Crystal; Case; Theory; Remark; Transition-state energy (relative to the separated reactants) [eV]; Activation barrier (from the adsorbed state) [eV]; Shift of the transition-state energy by the inhibitor (inhibited less uninhibited surface, each at its best site) [eV]
clean Cu(111); "reaction Ru(EtCp)2 → Ru(EtCp)* + EtCp* (Ru(EtCp)2 = bis(ethylcyclopentadienyl)ruthenium) at a full inhibitor layer of trichloro(propyl)silane (bound by Si(nPr)Cl3 → SiC3H7Cl2* + Cl*; 2.0 per nm²), less one molecule per cell,, 1.48 nm² of surface per supercell"; optB88-vdW//r2SCAN+rVV10; "not checked against measurements; an unconfirmed saddle; the inhibitors move aside, over an unknown barrier"; -0.08; 1.30; 0.14